Simulation summary

Formula & Symmetry & Method & Result \\
\hline
InGa7P5As3 & Cm, monoclinic & r²SCAN & lattice constant a 25.92 Å; lattice constant b 3.948 Å; lattice constant c 6.850 Å \\
AgCu3Au4Sn4 & C2/m & HISS & calculated band gap 0.00 eV \\